Simulation summary

| formula | symmetry | experiment | functional | remark | E_f [eV per atom] |
|---|---|---|---|---|---|
| orthorhombic Zr4RuRh3 | Amm2 | - | PBEsol | - | -0.75 |
| triclinic Sn3SbBi3 | P-1 | - | HSE06 | - | 0.10 |
| orthorhombic BaAl2S4 | Cccm | - | rSCAN | doubtful: it includes the strain energy of another functional's geometry | -1.75 |
| monoclinic Cu2BiF8 | C2/m | - | rev-vdW-DF2 | - | -1.83 |
| hexagonal Co3Ru3Ge2Si | P-62m | - | r2SCAN+rVV10 | - | -0.12 |
| orthorhombic SrCo2GeN | Cmcm | - | r2SCAN+rVV10 | - | -0.42 |
| hexagonal HfN | P6_3/mmc | HfN (Fm-3m): formation enthalpy -369.3 kJ/mol (298 K) | HSE06 | doubtful: it includes the strain energy of another functional's geometry | -1.75 |
| orthorhombic Cs2AgCuO4 | Amm2 | - | r2SCAN | - | -0.95 |